Relaxed structures from a DFT study of O on N's site next to Zn on Al's site in AlN (P63mc)

They can include metastable forms, forms that only their symmetry keeps from distorting, and reference structures, such as a clean host or a free molecule. Many lattices were held, and may come from another functional. Learned potentials proposed many of the starting structures, and made any amorphous part.

A supercell with the defect (79 Al, 79 N, 1 O and 1 Zn atoms), relaxed in r2SCAN:
160
Lattice="-12.4285 0 0 6.2142 -5.3817 9.9579 -1.5536 13.4542 0" pbc="T T T"
Al -12.443 1.794 0.004
Al -9.309 1.756 0.001
Al -6.204 1.789 0.001
Al -3.104 1.794 0
Al -7.733 4.493 0.002
Al -4.66 4.485 0.002
Al -12.426 7.191 -0.001
Al -9.33 7.19 0.004
Al -6.219 7.173 -0.001
Al -3.105 7.175 0.001
Al -10.875 9.869 -0.001
Al -7.763 9.872 0.002
Al -4.663 9.862 0.002
Al -1.557 9.874 0.003
Al -12.428 12.562 0
Al -9.316 12.551 0.001
Al -6.21 12.557 0.001
Al -3.113 12.552 0.004
Zn -11.005 4.561 0.066
N -10.873 -0.889 1.899
N -7.767 -0.894 1.899
N -4.658 -0.897 1.902
N -1.556 -0.9 1.906
N -9.318 1.81 1.88
N -6.212 1.793 1.898
N -3.107 1.794 1.902
N -0.002 1.792 1.905
N -7.781 4.473 1.882
N -4.666 4.484 1.9
N -1.554 4.482 1.903
N -9.321 7.179 1.905
N -6.22 7.17 1.899
N -3.108 7.175 1.903
N 0.002 7.178 1.904
N -10.875 9.869 1.899
N -7.766 9.869 1.903
N -4.662 9.864 1.904
N -1.554 9.87 1.904
N -10.867 4.48 2.038
Al -10.876 0.906 2.489
Al -7.766 0.9 2.486
Al -4.658 0.896 2.491
Al -1.554 0.896 2.49
Al -9.326 3.59 2.524
Al -6.216 3.586 2.489
Al -3.107 3.59 2.489
Al -0.002 3.585 2.51
Al -10.873 6.281 2.511
Al -7.776 6.276 2.488
Al -4.662 6.278 2.49
Al -1.549 6.276 2.489
Al -9.322 8.971 2.489
Al -6.216 8.966 2.489
Al -3.106 8.968 2.49
Al 0.001 8.97 2.49
Al -10.875 11.662 2.488
Al -7.766 11.662 2.491
Al -4.662 11.658 2.494
Al -1.552 11.663 2.49
N -9.321 -1.793 4.386
N -6.212 -1.791 4.391
N -3.108 -1.796 4.4
N 0.002 -1.791 4.392
N -7.771 0.899 4.381
N -4.662 0.897 4.391
N -1.553 0.895 4.391
N 1.558 0.902 4.389
N -9.308 3.58 4.416
N -6.216 3.591 4.385
N -3.11 3.59 4.388
N -0.012 3.581 4.413
N -7.769 6.274 4.389
N -4.662 6.279 4.39
N -1.553 6.279 4.392
N 1.554 6.292 4.413
N -9.321 8.972 4.388
N -6.214 8.966 4.389
N -3.107 8.969 4.393
N 0 8.973 4.392
Al -7.769 -0.894 4.974
Al -4.663 -0.895 4.986
Al -1.551 -0.895 4.975
Al 1.557 -0.894 4.977
Al -9.318 1.791 4.994
Al -6.218 1.796 4.976
Al -3.107 1.797 4.975
Al -0.001 1.792 4.986
Al -7.764 4.485 4.994
Al -4.662 4.484 4.98
Al -1.558 4.485 4.986
Al 1.552 4.486 4.97
Al -9.32 7.179 4.986
Al -6.216 7.172 4.978
Al -3.106 7.173 4.978
Al -0.001 7.179 4.986
Al -7.769 9.866 4.974
Al -4.662 9.86 4.975
Al -1.551 9.867 4.977
Al 1.555 9.868 4.979
N -6.214 -3.595 6.866
N -3.106 -3.591 6.885
N 0.002 -3.588 6.879
N 3.109 -3.587 6.879
N -7.771 -0.892 6.866
N -4.653 -0.901 6.897
N -1.552 -0.898 6.885
N 1.554 -0.896 6.877
N -6.221 1.797 6.867
N -3.101 1.799 6.867
N 0.001 1.789 6.886
N 3.107 1.791 6.889
N -7.766 4.488 6.888
N -4.662 4.484 6.88
N -1.555 4.487 6.884
N 1.553 4.483 6.878
N -9.319 7.175 6.883
N -6.214 7.175 6.88
N -3.107 7.174 6.879
N -0.001 7.177 6.885
Al -3.099 -1.799 7.418
Al -6.225 -1.801 7.472
Al 0.009 -1.796 7.464
Al 3.11 -1.792 7.469
Al -7.764 0.896 7.473
Al -4.661 0.912 7.472
Al -1.558 0.903 7.463
Al 1.555 0.896 7.474
Al -6.215 3.587 7.474
Al -3.107 3.589 7.473
Al 0 3.588 7.465
Al 3.106 3.588 7.47
Al -7.768 6.28 7.474
Al -4.661 6.277 7.469
Al -1.552 6.278 7.471
Al 1.554 6.276 7.466
Al -6.222 8.968 7.462
Al -3.1 8.963 7.464
Al 0.005 8.97 7.47
Al 3.109 8.969 7.472
N -6.308 -1.856 9.328
O -2.951 -1.885 9.294
N -4.655 1.012 9.328
N -4.654 -4.467 9.364
N -1.545 -4.487 9.365
N 1.556 -4.486 9.369
N 4.653 -4.502 9.371
N 0.001 -1.798 9.365
N 3.089 -1.795 9.367
N -1.567 0.882 9.366
N 1.549 0.896 9.373
N 4.661 0.897 9.372
N -6.223 3.607 9.371
N -3.097 3.606 9.371
N -0.003 3.583 9.369
N 3.106 3.589 9.372
N -7.768 6.288 9.374
N -4.66 6.286 9.369
N -1.549 6.283 9.371
N 1.551 6.272 9.369
Al 4.651 -0.906 9.956
